DFT results

DFT-r2SCAN predicts that the (110) surface of Sc2Cr4Si5 (Ibam) (outermost layer Cr, subsurface Sc) has a WF of 3.5 eV.

r2SCAN+rVV10 with HSE06 band edges predicts that a fluorine-for-oxygen substitution (F_O) in Ba4O3 (P-43m) has a no. of unpaired e⁻ (charge +1) of 0.00, a no. of unpaired e⁻ (charge 0) of 1 and a no. of unpaired e⁻ (charge -1) of 2.

r2SCAN+rVV10 gives the (100) surface of Ca11InSb9 (Iba2) (outermost layer 2 Ca, subsurface Sb) a specific surface energy of 0.8 J/m2.

DFT-r2SCAN predicts that the (21-34) surface of Y3ScO6 (R-3) (outermost layer YO, subsurface YO and O, from the bulk band edges) has an ionisation energy of 5.5 eV.

DFT-r2SCAN predicts that the (011) surface of BeSiAsP (I212121) (outermost layer a half-occupied layer of As, subsurface Be) has an onset of empty surface states below the bulk CB edge of 0.26 eV and a direction-averaged surface stress (tensile positive) of 3.0 N/m.

DFT-r2SCAN predicts that the (010) surface of Y7Pd2Se2 (Imm2) (outermost layer Y, subsurface Y and Y and, on the other side, outermost layer YSe2, subsurface Y) has a mean E_surf of 0.85 J/m2 and a half the trace of the mean surface stress tensor (tensile positive) of 0.7 N/m.

DFT-HSE06 gives the (10-11) surface of RbYO2 (R-3m) (outermost layer a half-occupied layer of Rb, subsurface O, from the bulk band edges) an EA of -1.4 eV.

DD-RSH-CAM gives a zirconium-for-yttrium substitution (Zr_Y) in YCuSe2 (P2/m) (site 1f at 0 0.5 0.5) an E(+1/0) - E_VBM of 1.51 eV and an E_CBM - E(+1/0) of 0.37 eV.